First-principles data

crystal; system; method; indium–oxygen separation along the bond to the leaving group [Å]; imaginary frequency magnitude [cm⁻¹]
transition state for cleaving the In-O bond of the InCl2(H2O)-OIn(OH)2(H2O) cluster model of In2O3 with water in aqueous solution; "3 further explicit waters, in pure water, hydrolysis; at this point: In-O breaks"; B3LYP-D4/C-PCM; 3.057; 80